the Ag$_{2}$PtMg$_{6}$ (10-10) surface (P-3m1) (12.2 Å slab) was studied in DFT-PBEsol (remark: doubtful), where its density of states N(E) averaged over approximately E$_{F}$ ± 0.2 eV equals 0.314 states/eV per atom.
Within DFT-r2SCAN, the AlAg$_{2}$Mn$_{2}$S$_{6}$ (010) surface (C2/m) (5.1 Å slab) is found to have a density of states N(E) averaged over approximately E$_{F}$ ± 0.2 eV of 0.236 states/eV per atom, a DOS spin polarization near E$_{F}$ of 99.93 % and a largest single-site spin moment (m$_{max}$) of 3.469 μ_B.
the Rh$_{5}$Ir$_{4}$ (110) surface (I4/mmm) (11.4 Å slab) was studied in MS1, where its density of states N(E) averaged over approximately E$_{F}$ ± 0.2 eV equals 1.086 states/eV per atom.
A nanosheet of monoclinic VTe$_{2}$ (C2/m) (1L) was studied in HSE06+D3(BJ), where its density of states N(E) averaged over approximately E$_{F}$ ± 0.2 eV equals 0.332 states/eV per atom, its DOS spin polarization near E$_{F}$ equals 42.01 % and its largest single-site spin moment (m$_{max}$) equals 1.924 μ_B.
the RhRu$_{4}$ (0001) surface (P-3m1) (21.3 Å slab) was studied in DFT-PBEsol, where its density of states N(E) averaged over approximately E$_{F}$ ± 0.2 eV equals 1.082 states/eV per atom.
Within DFT (LDA), the (010) surface of CuZn3Ga (Cmcm) (23.0 Å film) is found to have a density of states N(E) averaged over approximately E$_{F}$ ± 0.2 eV of 0.270 states/eV per atom.
Within DFT-HSE06, the SnIn$_{2}$Au$_{3}$ (010) surface (P2$_{1}$/m) (3.8 Å slab) (remark: doubtful) is found to have a density of states N(E) averaged over approximately E$_{F}$ ± 0.2 eV of 0.417 states/eV per atom.
The (100) surface of Pt4Pd4Bi (I4/mmm) (8.5 Å film) was studied in r2SCAN+SOC (remark: doubtful: the average over energy may be far from the value at the Fermi level itself, and can even change the other way), where its density of states N(E) averaged over approximately E$_{F}$ ± 0.2 eV equals 0.943 states/eV per atom.
the Sn$_{4}$FeMn (100) surface (I422) (12.9 Å slab) was studied in HISS, where its density of states N(E) averaged over approximately E$_{F}$ ± 0.2 eV equals 0.344 states/eV per atom, its DOS spin polarization near E$_{F}$ equals -21.57 % and its largest single-site spin moment (m$_{max}$) equals 4.196 μ_B.
Within HISS, the AlAg$_{5}$ (010) surface (Cmmm) (12.1 Å slab) (remark: doubtful) is found to have a density of states N(E) averaged over approximately E$_{F}$ ± 0.2 eV of 0.241 states/eV per atom.
In$_{3}$Zr$_{2}$Sc (Cmmm) was studied in vdW-DF-cx, where its density of states N(E) averaged over approximately E$_{F}$ ± 0.2 eV equals 0.803 states/eV per atom.
the bcc Cr (311) surface (3.8 Å slab) was studied in DFT-r2SCAN (remark: doubtful), where its density of states N(E) averaged over approximately E$_{F}$ ± 0.2 eV equals 0.688 states/eV per atom, its DOS spin polarization near E$_{F}$ equals -9.05 % and its largest single-site spin moment (m$_{max}$) equals 3.626 μ_B.
The (100) surface of VCr8 (I4/mmm) (12.7 Å film) was studied in r2SCAN+rVV10 (remark: doubtful: a missing or small moment may come from starting with too little spin, or none), where its density of states N(E) averaged over approximately E$_{F}$ ± 0.2 eV equals 0.901 states/eV per atom.
Within r2SCAN+D3(BJ), a nanosheet of TaZrHfSe$_{6}$ (R3) (2 monolayers) is found to have a density of states N(E) averaged over approximately E$_{F}$ ± 0.2 eV of 0.410 states/eV per atom.
Within DFT-HSE06, the NbTa$_{2}$HfC$_{4}$ (11-20) surface (R3m) (7.9 Å slab) is found to have a density of states N(E) averaged over approximately E$_{F}$ ± 0.2 eV of 0.233 states/eV per atom.
Within DFT-HSE06, a slab model of the (010) surface of Zn$_{2}$ZrSc (~14 Å slab cut parallel to {110} of the cubic parent structure, with Li occupying the outermost Sc sites) is found to have a density of states N(E) averaged over approximately E$_{F}$ ± 0.2 eV of 0.543 states/eV per atom.
Within DFT (LDA), a (100) film of CaPdBi (about 11 Å thick (on the ordered crystal's own axes), with In for the outermost Bi) is found to have a density of states N(E) averaged over approximately E$_{F}$ ± 0.2 eV of 0.438 states/eV per atom.
Within DFT-PBEsol, PdPtMg$_{4}$Ge$_{2}$ (P-6m2) is found to have a density of states N(E) averaged over approximately E$_{F}$ ± 0.2 eV of 0.243 states/eV per atom, a G$_{H}$ of 49.25 GPa, an isotropic Young's modulus in the Voigt–Reuss–Hill (VRH) scheme of 125.0 GPa, a C$_{11}$ of 184.2 GPa, a C$_{12}$ of 95.73 GPa and a C$_{13}$ of 31.57 GPa.
Within DFT-r2SCAN, the Ni$_{4}$Nb (100) surface (Imma) (7.6 Å slab) is found to have a density of states N(E) averaged over approximately E$_{F}$ ± 0.2 eV of 0.960 states/eV per atom.
The (10-10) surface of Ti2TaRu6Al3 (P-3m1) (3.7 Å film) was studied in DFT-r2SCAN, where its density of states N(E) averaged over approximately E$_{F}$ ± 0.2 eV equals 0.854 states/eV per atom.
Within DFT-r2SCAN, Ag$_{4}$SrGe$_{2}$ (Cmmm) is found to have a density of states N(E) averaged over approximately E$_{F}$ ± 0.2 eV of 0.324 states/eV per atom.
the Zn$_{2}$Pd$_{3}$Ti (101) surface (P4/mmm) (11.0 Å slab) was studied in BEEF-vdW, where its density of states N(E) averaged over approximately E$_{F}$ ± 0.2 eV equals 0.602 states/eV per atom, its DOS spin polarization near E$_{F}$ equals 13.88 % and its largest single-site spin moment (m$_{max}$) equals 0.692 μ_B.
Within rVV10, GaInLaCa (F-43m) is found to have a density of states N(E) averaged over approximately E$_{F}$ ± 0.2 eV of 0.771 states/eV per atom and a mean Fermi speed of 4.750 10⁵ m/s.
A (110) film of ZrTaC (about 9 Å thick (on the ordered crystal's own axes), with Ge for the outermost C) was studied in DFT-PBEsol, where its density of states N(E) averaged over approximately E$_{F}$ ± 0.2 eV equals 0.826 states/eV per atom.